BAl2PAs2 (space group Immm, no. 71) by r2SCAN => volume 15.9 Å³ per atom
In-Tl-Bi compound InTlBi2 (space group I-42d, no. 122) by r2SCAN => volume 39.9 Å³ per atom
barium beryllium nitride Ba2BeN2 (space group I4/mmm, no. 139) by PBEsol => volume 19.8 Å³ per atom
Ge5SSe3Te (space group I4mm, no. 107) by PBEsol => volume 22.3 Å³ per atom
barium hexafluoronickelate(IV) (space group R-3m, no. 166) by vdW-DF3-opt2 => volume 13.5 Å³ per atom
NbPt2S2Se4 (space group P3m1) by GFN1-xTB (tight binding) => volume 17.4 Å³ per atom
Sc-Pt-Ga compound Sc3PtGa5 (space group P-62m, no. 189) by HISS+SOC => volume 17.3 Å³ per atom
InGa2SbAs2 (space group Imm2, no. 44) by PET-OMAD-S (machine-learned potential) => volume 26.4 Å³ per atom
Al7As2Sb5 (space group R3m, no. 160) by r2SCAN => volume 27.5 Å³ per atom
gallium aluminum antimonide Ga4AlSb5 (space group I-4m2, no. 119) by r2SCAN => volume 29.0 Å³ per atom
InAl4P3Sb2 (space group R3m, no. 160) by r2SCAN => volume 24.9 Å³ per atom
calcium silver boride CaAg3B (space group P-6m2, no. 187) by r2SCAN => volume 18.5 Å³ per atom
Cu2CaGeTe4 (space group I-42m, no. 121) by HSE06 => volume 30.6 Å³ per atom
Pd2CoNi (space group C2/m) by PBEsol => volume 12.7 Å³ per atom
Au-Cu compound Au5Cu (space group Pmmm, no. 47) by HSE06 => volume 16.7 Å³ per atom
cadmium magnesium selenide Cd3MgSe4 (space group R3m, no. 160) by PET-OMat-S (machine-learned potential) => volume 29.1 Å³ per atom